crystal  symmetry  case  method  result
Co3Ge2  P-6m2  (11-20) surface, 5.8 Å film  DFT-PBE  density of states within about 0.2 eV of the Fermi energy 1.047 states/eV per atom; degree of spin polarisation around EF -46.09 %; maximum local spin moment 1.060 μ_B
TiVW2N2(100) surface  Imm2  4.2 Å slab  DFT-PBE  density of states within about 0.2 eV of the Fermi energy 0.846 states/eV per atom
TiMoN(110) surface  I4_1md  4.4 Å slab  DFT-PBE  density of states within about 0.2 eV of the Fermi energy 1.018 states/eV per atom
RhCo  R-3m  -  DFT-PBEsol  density of states within about 0.2 eV of the Fermi energy 1.516 states/eV per atom; average Fermi velocity 3.552 10⁵ m/s; degree of spin polarisation around EF -18.80 %; maximum local spin moment 1.778 μ_B
TaSiC2  P3m1  -  DFT-PBE  density of states within about 0.2 eV of the Fermi energy 0.482 states/eV per atom; average Fermi velocity 3.345 10⁵ m/s
TiIrSi2  Pmc21  -  DFT-PBE  density of states within about 0.2 eV of the Fermi energy 0.625 states/eV per atom
1T-CoTe2  -  -  DFT-r2SCAN  density of states within about 0.2 eV of the Fermi energy 0.454 states/eV per atom; average Fermi velocity 6.167 10⁵ m/s
LaC2  -  (001)-oriented film, approximately 13 Å thick  DFT-r2SCAN  density of states within about 0.2 eV of the Fermi energy 0.317 states/eV per atom